First-principles data

Within r2SCAN+rVV10, the reaction Al* + 3 F* + Al(CH3)3(g) → Al vacancy + AlF2(CH3)(g) + AlF(CH3)2(g) at a top Al atom (originally bonded to 2 O and 2 F) on F-covered amorphous Al₂O₃ (7.2 F atoms/nm²) (A = 1.11 nm² per surface cell) (remark: this method missed its lab check on which materials etch; one patch of a glass that a learned potential made; the surface is metastable, as it has a lower form) is found to have an energy of the overall reaction per atom removed of 2.92 eV.